{"compound": "(010) La3Pd2Au3 surface", "space_group": "No. 63", "system": "10.5-Å-thick slab", "method": "hybrid DFT (HSE06)", "remark": "doubtful: it includes the strain energy of another functional's geometry", "γ_surf [J/m²]": 0.89}